| Compound | Symmetry | Case | Functional | Remark | Result |
|---|---|---|---|---|---|
| amorphous gallium-zinc oxide (1:2 Ga:Zn) | - | O atom (bonded to 1 Ga and 3 Zn at 1.87 to 2.14 Å), defect-free quenched configuration #1 | LAK on r2SCAN geometries | such values missed their lab check; a learned potential made the glass | electric quadrupole coupling constant C_Q of the O-17 nucleus 3.13 MHz |
| the gas-phase dissociative electron attachment e⁻ + Ta(O)H(OiPr)2 → TaH(OiPr)2⁻ + O | - | - | PBE0-D3(BJ)//ωB97X-D3(BJ) | not checked against measurements | thermochemical onset at 0 K 8.06 eV |
| 2H-AlN | - | calcium substitutional on aluminum, q = -1, defect density 1×10²⁰ cm⁻³, RTA at 300 K, without phonon-carrier scattering | r2SCAN + T-matrix and Boltzmann transport | this method missed its lab check on dopants that give free carriers; the defect's scattering is probably a little low | frequency at which the cumulative κL reaches 50% of its total 3.3 THz; Λph at 50% cumulative κph 340 nm |
| a-SiO2 (4.1 OH/nm²) | - | C atom (in C2H5Al; bonded to 3 H and C) of the adsorbed product of the step O-H* + O-AlEt2* → (O)2AlEt* + C2H6 (earlier: AlEt3 monomer binds at O-H and loses Et as C2H6), surface coverage 0.69 nm⁻² | r2SCAN+rVV10 | one small patch, and a learned potential made the glass; the surface is metastable, as it has a lower form; the product may have lower forms | d(C–H) 1.09 angstrom; length of the C–C bond 1.54 angstrom; vertical position with respect to the top non-H surface atom prior to adsorption 2.5 angstrom |
| gas-phase dissociative ionization e⁻ + WO2(NEtMe)2 → WO(NEtMe)2 + O⁺ + 2 e⁻ | - | - | r2SCAN-D4//ωB97X-D3(BJ) | not checked against measurements | thermochemical onset at 0 K 21.13 eV |
| YF3 bulk | Pnma | etch reaction YF3(s) + 2 H2(g) → YH2F(g) + 2 HF(g) | rev-vdW-DF2//r2SCAN+rVV10 | only r2SCAN+rVV10 has a lab check's verdict | overall energy of reaction per atom etched 8.95 eV |
| surface-hydroxylated m-ZrO2(-111) (4.5 OH_br/nm²) | - | F atom (bonded to C; one of 6 alike) of intact adsorbed hexafluoroacetylacetone (enol), surface coverage 0.75 nm⁻² | HSE06 ΔSCF on r2SCAN+rVV10 geometries | its lab check passed, but had no case like this; at best metastable, as a reacted form is lower; a bond of the surface opens | F 1s core ionization energy (relative to the vacuum level of the surface with no adsorbate, calibrated using one experimental peak) 692.85 eV |
| breaking of the Si-O bond in a cluster model of SiO2, Si(OSiH3)3-OH, on reaction with HCl in the aqueous phase | - | reactants plus 3 explicit H2O, preformed etchant complex conc. 1 M, direct non-adduct route | ωB97M-V/SMD//B3LYP-D4 | this method missed its lab check | ΔG of the reactant complex vs. separated reactants (25 °C) 21.2 kJ mol⁻¹; ΔG‡ relative to separated reactants (Si–Cl forming, Si–O breaking, 2 H transfers, 25 °C) 77.1 kJ mol⁻¹; product-complex free energy at 25 °C, referenced to the free reactants 55.5 kJ mol⁻¹ |